Computed values

r2SCAN+rVV10 gives La₆GeTe₅ [No. 12] an average Bader volume per La atom of 24.7 Å^3, an average Bader volume per Ge atom of 37.9 Å^3 and an average Bader volume per Te atom of 42.8 Å^3.
r2SCAN+rVV10 predicts that C₆H₁₂Cl₂CuN₄O₄ [No. 14] has an average Bader volume per Cu atom of 9.7 Å^3, an average Bader volume per C atom of 6.6 Å^3, an average Bader volume per O atom of 14.8 Å^3, an average Bader volume per N atom of 15.6 Å^3, an average Bader volume per H atom of 3.7 Å^3 and an average Bader volume per Cl atom of 33.2 Å^3.
DFT-r2SCAN predicts that LaHfB4 [P6/mmm] has an average Bader volume per La atom of 19.2 Å^3, an average Bader volume per Hf atom of 11.3 Å^3 and an average Bader volume per B atom of 10.0 Å^3.
DFT-r2SCAN predicts that CdSeO3 [Pnma] has an average Bader volume per Cd atom of 14.5 Å^3, an average Bader volume per Se atom of 13.3 Å^3 and an average Bader volume per O atom of 13.4 Å^3.
r2SCAN+rVV10 gives C₂₄H₂₆Cl₁₄N₄Si [No. 12] an average Bader volume per N atom of 12.5 Å^3, an average Bader volume per H atom of 6.1 Å^3, an average Bader volume per Si atom of 3.5 Å^3, an average Bader volume per C atom of 10.5 Å^3 and an average Bader volume per Cl atom of 31.6 Å^3.
DFT-r2SCAN gives La2Ir9Al16 [Immm] an average Bader volume per La atom of 20.8 Å^3, an average Bader volume per Ir atom of 32.9 Å^3 and an average Bader volume per Al atom of 6.3 Å^3.
DFT-r2SCAN gives SrScMg₄ [No. 216] an average Bader volume per Sr atom of 22.4 Å^3, an average Bader volume per Sc atom of 23.6 Å^3 and an average Bader volume per Mg atom of 27.2 Å^3.
DFT-r2SCAN predicts that Na8Sn4O11 [P1] has an average Bader volume per Na atom of 8.1 Å^3, an average Bader volume per Sn atom of 13.7 Å^3 and an average Bader volume per O atom of 15.5 Å^3.
DFT-r2SCAN gives Y3Ni3Ga8 [Cm] an average Bader volume per Y atom of 15.3 Å^3, an average Bader volume per Ni atom of 16.4 Å^3 and an average Bader volume per Ga atom of 18.2 Å^3.
DFT-r2SCAN predicts that PdCu6Ag [P4/mmm] has an average Bader volume per Pd atom of 15.7 Å^3, an average Bader volume per Cu atom of 11.7 Å^3 and an average Bader volume per Ag atom of 15.5 Å^3.
r2SCAN+rVV10 predicts that C₁₇H₁₂O₄ [No. 2] has an average Bader volume per C atom of 9.7 Å^3, an average Bader volume per H atom of 6.1 Å^3 and an average Bader volume per O atom of 16.2 Å^3.
DFT-r2SCAN gives V₅Ru₆Si [No. 10] an average Bader volume per V atom of 9.3 Å^3, an average Bader volume per Ru atom of 16.9 Å^3 and an average Bader volume per Si atom of 11.0 Å^3.